Task: estimate the r2SCAN meta-GGA result for Al2Si2SbP (Pm, No. 6) (SL with (m, n) = (1, 1)).
Answer: energy of formation -0.2 eV/atom

Task: estimate the DFT (PBEsol) result for CoRhMo2 (Pmmn, No. 59).
Answer: energy of formation -0.1 eV/atom

Q: What does DFT (PBEsol) give for FeCu3Se2S2 (Cmm2, No. 35) (SL with (m, n) = (1, 1))?
A: The energy of formation is -0.3 eV/atom.

Task: estimate the MS-PBEl result for ordered Ba0.5Sr0.5Ni3 (R-3m, No. 166) (SL with (m, n) = (2, 2)) (remark: doubtful: it includes the strain energy of another functional's geometry).
Answer: energy of formation 0.1 eV/atom

Task: estimate the RPA@r²SCAN result for AlLaTeSe (Pm, No. 6) (SL with (m, n) = (1, 1)).
Answer: energy of formation -1.3 eV/atom

Task: estimate the r2SCAN meta-GGA result for InPdCoHf (P4/nmm, No. 129) (remark: doubtful: it includes the strain energy of another functional's geometry).
Answer: energy of formation -0.5 eV/atom

Q: What does r2SCAN meta-GGA give for Sn2MoWO8 (Imm2) (1 + 1 superlattice)?
A: The energy of formation is -1.9 eV/atom.

Task: estimate the r²SCAN+D4 result for GaAu3Se4 (I-42m, No. 121).
Answer: energy of formation -0.1 eV/atom

Q: What does DFT (PBEsol) give for RhAuCd2In2 (P4/mmm) (2 + 2 superlattice)?
A: The energy of formation is -0.2 eV/atom.

Q: What does DFT (PBEsol) give for Os4Al (I4/m)?
A: The energy of formation is 0.1 eV/atom.

Q: What does PET-MAD-S 1.6 (machine-learned potential) give for ordered PdIn1.5Ga0.5 (Pn-3m, No. 224)?
A: The energy of formation is -0.4 eV/atom.

Task: estimate the HSE06 hybrid DFT result for Mg4La6GaSn (Cmmm) (1 + 1 superlattice) (remark: doubtful: it includes the strain energy of another functional's geometry).
Answer: energy of formation -0.4 eV/atom

Task: estimate the r2SCAN meta-GGA result for LiNaB2C2 (P-3m1, No. 164) (SL with (m, n) = (1, 1)).
Answer: energy of formation -0.3 eV/atom

Q: What does PET-OMAD-S (machine-learned potential) give for Mo2V4TiHfN4 (Pmm2, No. 25) (SL with (m, n) = (1, 1))?
A: The energy of formation is -0.9 eV/atom.

Task: estimate the r2SCAN meta-GGA result for Al2In2PNSb2 (P-4m2, No. 115) (SL with (m, n) = (2, 2)).
Answer: energy of formation -0.1 eV/atom

Task: estimate the HSE06 hybrid DFT result for CdCoLa2Mg (P4/mmm, No. 123) (remark: doubtful: it includes the strain energy of another functional's geometry).
Answer: energy of formation -0.1 eV/atom

Task: estimate the r2SCAN meta-GGA result for KCuC2 (P4/mmm).
Answer: energy of formation 0.2 eV/atom

Q: What does r2SCAN meta-GGA give for ZrCo2Si2 (I4/mmm, No. 139)?
A: The energy of formation is -0.8 eV/atom.

Task: estimate the MACE-MPA-0 (machine-learned potential) result for CuAgSc2S4 (I-4) (1 + 1 superlattice).
Answer: energy of formation -1.1 eV/atom

Q: What does HSE06 hybrid DFT give for Sn2In2SrBaH2 (Pc, No. 7) (SL with (m, n) = (2, 2))?
A: The energy of formation is -0.5 eV/atom.

Q: What does BEEF-vdW give for InAlV4C2 (P-6m2, No. 187) (SL with (m, n) = (1, 1))?
A: The energy of formation is -0.4 eV/atom.

Q: What does optPBE-vdW give for Ga4TeSeS2 (P3m1, No. 156) (SL with (m, n) = (3, 3)) (remark: doubtful: it includes the strain energy of another functional's geometry)?
A: The energy of formation is -0.6 eV/atom.

Q: What does MS-B86bl give for RuNb5SiGe (Pmm2, No. 25) (SL with (m, n) = (1, 1)) (remark: doubtful: it includes the strain energy of another functional's geometry)?
A: The energy of formation is -0.4 eV/atom.

Task: estimate the MACE-MPA-0 (machine-learned potential) result for LuIrAl2 (Cmcm).
Answer: energy of formation -0.9 eV/atom